MoN (P63/mmc), neutral Mo vacancy (site 2 of 2), 32-atom cell by GGA-PBE => average outward breathing displacement of the defect's nearest neighbours 0.007 Å, largest displacement of a host atom 0.093 Å